Computed values

RbMnPaN₃ [P2₁/m] was studied in r2SCAN shifted to the HSE06 gap, where its index of refraction at 589 nm along a principal axis tilted 32° from a equals 2.03, its refractive index n for 589 nm light polarised at 48° to the c axis equals 2.81 and its n_b(589 nm) equals 3.01. K₂AsBr₅ [I4mm] was studied in r2SCAN+rVV10 shifted to the HSE06 gap, where its n_o(589 nm) equals 2.19 and its refractive index n_c at 589 nm equals 1.87.